Simulation summary

Calculations on TiAgAl (space group P3m1) with MACE-MPA-0 (machine-learned potential) yield a formation enthalpy of -0.1 eV atom⁻¹.